Calculated properties

At the PBEsol level, trigonal Zr3Fe4Sb2 (P31m) shows a DOS near E_F (about ±0.4 eV) of 0.913 states/eV per atom.